Calculated properties

Task: estimate the PET-OMat-S+D3(BJ) (machine-learned potential) result for the point defect V_{Cd}× (site 1 of 4) in Cd₄MgSTe₄ (Cm, No. 8) (30-atom cell, μ_i = μ_i(pure element)).
Answer: E_f 2.6 eV

Q: What does PET-OMat-S (machine-learned potential) give for the point defect V_{N}× (site 5 of 6) in AlGaN₂ (Cm, No. 8) (36-atom cell, μ_i = μ_i(pure element))?
A: The E_f is 3.7 eV.

Q: What does PBEsol give for a neutral In-on-Au antisite in LiAuCuIn (F-43m) (32-atom cell, from the pure elements) (remark: doubtful)?
A: The E_f is 0.5 eV.

Task: estimate the SevenNet-0 (machine-learned potential) result for the point defect V_{Rb}× in vacancy-ordered double perovskite SnRb₂Cl₆ (36-atom cell, μ_i = μ_i(pure element)).
Answer: E_f 3.8 eV

Q: What does r2SCAN give for the point defect Ge_{Pb}× (next to 1 Ge and 3 Si) in Pb₃Ge₂Si (P3m1, No. 156) (24-atom cell, μ_i = μ_i(pure element)) (remark: doubtful: it includes the strain energy of another functional's geometry)?
A: The E_f is 0.0 eV.

Task: estimate the PBEsol result for the point defect Oᵢ× in NbTa₂C₃ (I4/mmm, No. 139) (30-atom cell, μ_i = μ_i(pure element)).
Answer: E_f 1.9 eV

Q: What does SevenNet-0 (machine-learned potential) give for the point defect V_{P}× (next to 3 Al and 1 In) in AlIn₂P₃ (P3m1, No. 156) (24-atom cell, μ_i = μ_i(pure element))?
A: The E_f is 2.9 eV.

Q: What does PBEsol give for the point defect V_{N}× (site 1 of 3) in Al₂Ga₄N₃P₃ (P3m1, No. 156) (36-atom cell, μ_i = μ_i(pure element))?
A: The E_f is 2.0 eV.

Q: What does SevenNet-0 (machine-learned potential) give for the point defect V_{Cu}× in CuSrSb (P6₃/mmc, No. 194) (24-atom cell, μ_i = μ_i(pure element))?
A: The E_f is 0.3 eV.

Task: estimate the PBE result for the point defect Zr_{Hf}× (site 3 of 4) in ZrHf₂Mg (Pmm2, No. 25) (24-atom cell, μ_i = μ_i(pure element)) (remark: doubtful: it includes the strain energy of another functional's geometry).
Answer: E_f 0.0 eV

Q: What does PBEsol give for the point defect Sn_{Si}× (site 3 of 3) in SnSiC₂ (P3m1, No. 156) (36-atom cell, μ_i = μ_i(pure element))?
A: The E_f is 1.3 eV.

Task: estimate the MACE-MPA-0+D3(BJ) (machine-learned potential) result for the point defect V_{In}× (site 2 of 3) in GaIn₃P₄ (P1, No. 1) (32-atom cell, μ_i = μ_i(pure element)).
Answer: E_f 2.6 eV

Task: estimate the PBE result for a neutral Te vacancy (site 2 of 2) in Ge3STe2 (Cm) (24-atom cell, from the pure elements) (remark: doubtful: it includes the strain energy of another functional's geometry).
Answer: E_f 1.7 eV

Task: estimate the PBEsol result for the point defect V_{Be}× in NiBe₄Si (F4̄3m, No. 216) (24-atom cell, μ_i = μ_i(pure element)).
Answer: E_f 0.1 eV

Q: What does r2SCAN give for the point defect V_{W}× in MoWO₆ (P4mm, No. 99) (32-atom cell, μ_i = μ_i(pure element)) (remark: doubtful: it includes the strain energy of another functional's geometry)?
A: The E_f is 18.1 eV.

Q: What does PBEsol give for the point defect Hᵢ× in Ge₃SiO₈ (C2/m, No. 12) (36-atom cell, μ_i = μ_i(pure element)) (remark: doubtful: the cell isn't fully relaxed)?
A: The E_f is 2.1 eV.